DFT results

Task: estimate the RPBE result for the (100) surface of rutile GeO2 [P42/mnm] (6.7 Å film).
Answer: electron affinity 6.27 eV

Q: What does DFT-PBE give for a two-dimensional crystal of ordered Ge₀.₅Si₀.₅CrSe₃?
A: The electron affinity is 4.73 eV.

Task: estimate the DFT-PBE result for a two-dimensional crystal of Hf₂ZrSe₄S₂.
Answer: electron affinity 5.10 eV

Q: What does DFT-PBEsol give for the (111) diamond-cubic germanium surface (6.7 Å thick hydrogen-passivated film)?
A: The electron affinity is 4.11 eV.

Task: estimate the DFT-PBEsol result for the (11-20) surface of InAlAsSb [R3m] (8.7 Å film).
Answer: electron affinity 4.06 eV

Q: What does DFT-PBE give for the (010) ordered Ga₀.₂Al₀.₈As₀.₂Sb₀.₈ surface [P1] (film thickness 4.3 Å)?
A: The electron affinity is 3.70 eV.

Q: What does HSE06@PBE give for a two-dimensional crystal of ordered Sn₀.₅Ge₀.₅Se [P2₁/m] (2L)?
A: The electron affinity is 3.78 eV.

When TiO2 (rutile, P42/mnm) is measured, the electron affinity is 3.9 eV (approximate).
Task: estimate the DFT-PBE result for the (010) surface plane of titanium dioxide (TiO₂) [Pnma] (film thickness 3.8 Å).
Answer: electron affinity 4.22 eV

Q: What does DFT-r2SCAN give for the (100) CdSn₂O₃ surface [C2/m] (film thickness 13.7 Å)?
A: The electron affinity is 2.78 eV.

Q: What does PBE+D3(BJ) give for a two-dimensional crystal of ordered BiSbSe₁.₅Te₁.₅ [Cm] (1 ML) (remark: doubtful)?
A: The electron affinity is 4.79 eV.

Task: estimate the DFT-HSE06 result for the (010) AgBiO₂ surface [C2/m] (film thickness 7.1 Å).
Answer: electron affinity 2.79 eV

Task: estimate the DFT (LDA) result for a two-dimensional crystal of ordered W₀.₅Mo₀.₅Te₂ [Pmma] (2L).
Answer: electron affinity 4.07 eV

Task: estimate the DFT-PBEsol result for the (111) surface of vacancy-ordered double perovskite Rb2PdCl6 [Fm-3m] (11.4 Å film).
Answer: electron affinity 5.32 eV

Task: estimate the HSE06@PBE result for the (001) scheelite-type CaZnF₄ surface (film thickness 8.2 Å).
Answer: electron affinity 2.75 eV

Q: What does HSE06@PBE give for the (0001) surface plane of lutetium sulfide (Lu₂S₃) [R3̄c] (film thickness 12.0 Å)?
A: The electron affinity is 4.46 eV.

Q: What does rev-vdW-DF2 give for the (010) ordered Hf₀.₅Ti₀.₅O₂ surface [P2₁2₁2] (film thickness 10.1 Å)?
A: The electron affinity is 4.17 eV.

Q: What does DFT-HSE06 give for a (100) thin film of tin dioxide (SnO₂) (thickness t ≈ 11 Å)?
A: The electron affinity is 6.16 eV.

In the lab, CdSe (wurtzite, P63mc) shows an electron affinity of 4.95 eV (300 K).
Q: What does PBE+D3(BJ) give for the (110) zinc-blende cadmium selenide surface [F4̄3m] (film thickness 6.4 Å)?
A: The electron affinity is 4.07 eV.

Task: estimate the LAK result for the (010) surface of α-PbF2 [Pnma] (7.7 Å film).
Answer: electron affinity 2.00 eV

Q: What does HSE06@PBE give for the (101̄0) wurtzite germanium carbide surface [P6₃mc] (5.6 Å thick hydrogen-passivated film)?
A: The electron affinity is 1.17 eV.

Task: estimate the DFT-PBE result for a (110) thin film of indium bismuthide (InBi) (thickness of about 10 Å, with substitution of the outermost Bi by As).
Answer: electron affinity 4.41 eV

Measurements on Cu2O (cuprite, Pn-3m) find an electron affinity of 3.3 eV (approximate).
Q: What does HSE03 give for the (111) surface plane of cuprite (cuprous oxide) (film thickness 9.8 Å)?
A: The electron affinity is 3.94 eV.

Task: estimate the PBEsol+D3(BJ) result for the (112̄0) Zn₃GeO₄ surface [R3m] (film thickness 6.8 Å).
Answer: electron affinity 4.38 eV

Task: estimate the PBE+D3(BJ) result for a two-dimensional crystal of BiSbTe₃ [R3m] (3L) (remark: doubtful).
Answer: electron affinity 4.43 eV

Q: What does DFT-PBEsol give for the (010) In₃AsSb₂ surface [Imm2] (film thickness 6.8 Å)?
A: The electron affinity is 4.55 eV.

Task: estimate the DFT-PBEsol result for the (101̄0) Sc₂InAl₃N₆ surface [P31m] (film thickness 14.8 Å).
Answer: electron affinity 2.19 eV

Task: estimate the DFT (LDA) result for the (010) In₅NP₃As surface [Imm2] (film thickness 8.2 Å).
Answer: electron affinity 4.82 eV

Task: estimate the DFT (LDA) result for the (112̄0) ordered Cd₀.₄Zn₀.₆S₀.₆Se₀.₄ surface [R3m] (film thickness 5.9 Å).
Answer: electron affinity 4.12 eV

Measurements on SiO2 (amorphous) find an electron affinity of 0.9 eV (300 K, approximate).
Q: What does HSE06@PBE give for the (110) surface plane of orthorhombic tridymite (silica) [C222₁] (film thickness 8.8 Å)?
A: The electron affinity is 4.04 eV.

Q: What does DFT-HSE06 give for the (110) surface of zinc-blende AlP [F-43m] (3.9 Å film)?
A: The electron affinity is 3.51 eV.

Q: What does DFT-PBE give for the (001) surface of InScO3 [C2/m] (6.6 Å film)?
A: The electron affinity is 3.94 eV.

Task: estimate the DFT-PBEsol result for the (112̄0) Al₂CTe surface [R3m] (film thickness 11.0 Å).
Answer: electron affinity 4.07 eV